Compound  Symmetry  Theory  Result  experiment
post-perovskite CaPtO3  -  r²SCAN, of the electrons alone, at long wavelengths  refractive index n 2.528; optical anisotropy Δn 0.479  -
rhombohedral intermetallic Sr6PdPt  R-3, #148  r2SCAN  formation energy -0.5 eV atom⁻¹  -
InSbO4  Cmmm  r2SCAN  formation energy -1.7 eV atom⁻¹  -
hexagonal calcium rhodium mercury hydride CaRhHgH  P-6m2, #187  r2SCAN  density 8.40 g/cm^3; energy relative to competing phases 52 meV/atom; cohesive energy (E_coh) 3.06 eV atom⁻¹; Fermi-level density of states 0.33 per eV per atom  -
orthorhombic sodium lithium iodide NaLi3I4  Pca21, #29  r²SCAN+rVV10  energy relative to competing phases 28 meV/atom  -
K2MgZrO4  C2/m  HSE06  computed minimum direct band gap 5.14 eV  -
monoclinic LuSc(BO3)2  P2/c, #13  DD-r²SCANH with spin-orbit coupling  computed bandgap 7.9 eV  -
D019 YAl3  P63/mmc, #194  r²SCAN+rVV10  density 3.62 g/cm^3; energy relative to competing phases -25 meV/atom; cohesive energy (E_coh) 4.37 eV atom⁻¹; Fermi-level density of states 0.34 per eV per atom  YAl3 (phase not stated): density = 3.613 g/cm³ (X-ray density)
LiGaO2  Pna21  HSE06  computed bandgap 5.1 eV  band gap = 5.6 eV (orthorhombic)
BaMo2P2  Immm  r2SCAN  net magnetization 0.0 μ_B/atom  -
cubic intermetallic CaCd3  Pm-3m, #221  PBE  density 6.14 g/cm^3; energy relative to competing phases 35 meV/atom; cohesive energy (E_coh) 1.28 eV atom⁻¹; Fermi-level density of states 0.54 per eV per atom  -
monoclinic rubidium copper titanium oxide Rb3CuTiO4  C2/m, #12  r2SCAN  net magnetization 0.0 μ_B/atom  -